First-principles data

Formula; System; Functional; Remark; Activation energy for molecular desorption from the Arrhenius equation at 250 °C [eV]; log10 of the rate coefficient for molecular desorption in s⁻¹ at 150 °C; log10 of the rate coefficient for molecular desorption in s⁻¹ at 250 °C; log10 of the rate coefficient for molecular desorption in s⁻¹ at 350 °C
a-SiO2 (4.1 OH/nm²); "RuO4 adsorbed on a full inhibitor layer of trimethoxy(propyl)silane (bound by Si(nPr)(OMe)3 + H* → SiC5H13O2* + CH4O; 2.8 per nm²), less one molecule per cell,, A = 1.45 nm² per cell"; transition-state theory on optB88-vdW//r²SCAN+rVV10; "not checked against measurements; one patch of a glass that a learned potential made; the slab has a lower form; with estimated vibrations"; 0.66; 7.5; 9.1; 10.1